Computed values

At the transition-state theory on rev-vdW-DF2//r2SCAN+rVV10 level, the reaction Ru(dmbd)(CO)3 → Ru(dmbd)(CO)2* + CO* (Ru(dmbd)(CO)3 = tricarbonyl(2,3-dimethylbutadiene)ruthenium) at a full inhibitor layer of acetic acid (bound by AcOH → C2H3O2* + ½ H2; 5.6 per nm²), less one molecule per cell, on clean TiN(100) surface (1.78 nm² cell, gas at 10 Pa) (remark: not checked against measurements; its electronic state is in doubt; no saddle was found; the products lie above the transition state; with estimated vibrations) shows a base-10 logarithm of the per-site forward rate in s⁻¹ at 250 °C, assuming no reverse reaction of -6.4.